Calculated properties

PBE0-D3(BJ)//ωB97X-D3(BJ) run on the gas-phase dissociation Zr(OEt)4 → Zr(OEt)3 + OEt (remark: not checked against measurements; a structure keeps a stray imaginary mode) finished: bond dissociation energy at 0 K = 4.63 eV